DFT results

Calculations on LuCuCd2Se4 (space group P3m1) (temperature: 300, bands: hse06, carriers: electrons, doping: 19) with perturbation theory (r²SCAN) yield an electronic permittivity, as AMSET was given it of 7.4. With perturbation theory (r²SCAN), we obtain for Lu2MgSe4 (space group R-3m) (temperature: 300, bands: hse06, carriers: holes, doping: 19) an electronic permittivity, as AMSET was given it of 6.2.